## AlAs (R-3m), on the lattice of AlSb
PBEsol results
density of states N(E) averaged over approximately E$_{F}$ ± 0.2 eV: 0.558 states/eV per atom
average Fermi velocity: 10.74 10⁵ m/s

## Au5Sn (R32)
PW91 results
density of states N(E) averaged over approximately E$_{F}$ ± 0.2 eV: 0.290 states/eV per atom